Computed values

Formula	Symmetry	Theory	Remark	Result
Zr4I5Br3	Cm, no. 8	HSEsol	-	calculated smallest valence-to-conduction band separation at the same k-point 0.89 eV; ρ 5.66 g/cm^3; energy above the convex hull of competing phases 16 meV atom⁻¹
TlMnCl3	Imma, no. 74	r²SCAN+U+rVV10	-	mean atomic volume 24.7 Å³ per atom
perovskite NaSbO3	Pnma, no. 62	r2SCAN	-	elastic shear modulus 106.8 GPa; Young modulus 259 GPa
TmMn4Ge2	Cmmm, no. 65	r2SCAN	4f moments left out	total magnetic moment per atom 0.00 μB per atom
YRu2B2	I4/mmm, no. 139	r2SCAN	-	ρ 7.05 g/cm^3; energy above the convex hull of competing phases 63 meV atom⁻¹; cohesive energy (E_coh) 6.37 eV per atom; total density of states (TDOS) at E_F 0.37 per eV per atom
Co2HfIn	Fm-3m, no. 225	r2SCAN	-	total magnetic moment per atom 0.00 μB per atom
BaY4Sb12	Im-3	r2SCAN	-	ρ 5.53 g/cm^3; energy above the convex hull of competing phases 312 meV atom⁻¹; cohesive energy (E_coh) 3.40 eV per atom; total density of states (TDOS) at E_F 0.44 per eV per atom
MoSbO4	I41md, no. 109	r²SCAN+U	-	largest altermagnetic band splitting 0.47 eV; mean altermagnetic spin-splitting energy ⟨ΔE⟩ 0.076 eV; energy of the lowest non-altermagnetic order relative to the lowest altermagnetic order 16.4 meV per magnetic atom
K2AgHgCl6	P21/c, no. 14	a test of r²SCAN+rVV10's magnetic order (no splitting calculated)	-	HSE06-calculated average altermagnetic (AM) splitting of opposite-spin bands 0.000 eV
MnVO(AsO4)	C2/c, no. 15	r2SCAN	-	calculated bandgap energy 0.78 eV
InAlS2	I4/mcm, no. 140	r2SCAN	-	ΔH_f -0.93 eV per atom
LaSbSiO6	P21/m, no. 11	HSE06	-	calculated bandgap energy 4.51 eV
BeFe4S5	P4/n, no. 85	r²SCAN+rVV10	-	mean atomic volume 18.1 Å³ per atom
Rb2OsO3	P63/m, no. 176	r2SCAN	-	total magnetic moment per atom 0.00 μB per atom
MnBeSi	Imm2, no. 44	r2SCAN	-	total magnetic moment per atom 0.00 μB per atom
Li3Mn4As4	P-42m, no. 111	r2SCAN	-	ρ 4.23 g/cm^3; cohesive energy (E_coh) 3.24 eV per atom; total density of states (TDOS) at E_F 0.298 per eV per atom